DFT results

[HSE06] rhombohedral GaO3Sc [R3m, #160]: calculated least direct gap = 4.82 eV, calculated band gap with spin-orbit coupling = 4.82 eV
[HSE06] triclinic La2Ni2O12PbRu2Sr [P1, #1]: calculated least direct gap = 2.11 eV
[HSE06] tetragonal Al2BeLa2O7 [P-421m, #113]: calculated least direct gap = 6.36 eV, calculated band gap with spin-orbit coupling = 6.15 eV, density = 4.92 g/cm³, energy above competing phases = 69 meV/atom
[r2SCANh] monoclinic F3LiOTi [Pc, #7]: calculated least direct gap = 4.42 eV, density = 3.32 g/cm³, energy above competing phases = 7 meV/atom
[r2SCAN+rVV10] PaNb3O10 [P6mm]: calculated least direct gap = 2.44 eV
[HSE06] tetragonal Cu2HgS4Si [I-4, #82]: calculated least direct gap = 2.01 eV, density = 5.11 g/cm³, energy above competing phases = 18 meV/atom; vs expt.: Cu2HgS4Si (wurtz-stannite, Pmn21): density = 5.218 g/cm³ (300 K, X-ray)
[rev-vdW-DF2] rhombohedral B2GaO6Sb [R-3, #148]: calculated least direct gap = 3.71 eV
[HSE06] wurtzite SeZn: calculated least direct gap = 2.52 eV, calculated band gap with spin-orbit coupling = 2.38 eV; vs expt.: band gap = 2.8 eV (wurtzite), band gap = 2.8 eV (wurtzite, 0 K, direct)
[r2SCANh] trigonal CaNbO6Ta [P3, #143]: calculated least direct gap = 5.36 eV, calculated band gap with spin-orbit coupling = 5.35 eV, density = 5.71 g/cm³, energy above competing phases = 44 meV/atom
[HSE06] orthorhombic AlO4Sb [Cmmm, #65]: calculated least direct gap = 3.94 eV, calculated band gap with spin-orbit coupling = 3.95 eV, density = 5.80 g/cm³, energy above competing phases = 8 meV/atom
[HSE06] cubic Al3GaP4 [P-43m, #215]: calculated least direct gap = 2.31 eV, density = 2.78 g/cm³, energy above competing phases = 3 meV/atom
[HSE06] cubic Al3InSb4 [P-43m, #215]: calculated least direct gap = 1.51 eV, calculated band gap with spin-orbit coupling = 1.27 eV
[B3LYP] orthorhombic AlGe8P [Imm2, #44]: calculated least direct gap = 0.84 eV, calculated band gap with spin-orbit coupling = 0.76 eV, density = 4.51 g/cm³, energy above competing phases = 76 meV/atom
[HSE06] tetragonal Al2AuKTe4 [I41/acd, #142]: calculated least direct gap = 2.29 eV
[HSE06] orthorhombic O2Pd [Pnnm, #58]: calculated least direct gap = 1.87 eV
[HSE06] tetragonal GeO4Zn2 [P4122, #91]: calculated least direct gap = 3.75 eV, density = 6.09 g/cm³; vs expt.: GeO4Zn2 (R-3): band gap = 4.9 eV (300 K); GeO4Zn2 (hexagonal, R-3): density = 4.82 g/cm³
[HSE06] trigonal CdO2Zn [P3m1, #156]: calculated least direct gap = 1.51 eV, density = 6.20 g/cm³, energy above competing phases = 62 meV/atom
[HSE06] monoclinic BrMgTe [P2/m, #10]: calculated least direct gap = 1.23 eV, calculated band gap with spin-orbit coupling = 1.04 eV
[HSE06] triclinic Al6Be6C3S4Se5 [P1, #1]: calculated least direct gap = 2.50 eV
[r2SCANh] RbK3Hg4Sb4Te10Se2 [Pm]: calculated least direct gap = 1.55 eV, density = 5.33 g/cm³, energy above competing phases = 14 meV/atom
[HSE06] orthorhombic GeLiNbO5 [Pnma, #62]: calculated least direct gap = 5.42 eV, calculated band gap with spin-orbit coupling = 5.24 eV
[HSE06] tetragonal Be2CuGaS4 [I-4, #82]: calculated least direct gap = 3.36 eV, calculated band gap with spin-orbit coupling = 3.35 eV, density = 3.54 g/cm³, energy above competing phases = 19 meV/atom
[HSEsol] monoclinic BaBiO3 [C2/m, #12]: calculated least direct gap = 2.06 eV, density = 8.19 g/cm³, energy above competing phases = -22 meV/atom; vs expt.: BaBiO3 (orthorhombic): density = 7.88 g/cm³
[HSE06] tetragonal CuLi2Se4Ta [P-42m, #111]: calculated least direct gap = 3.19 eV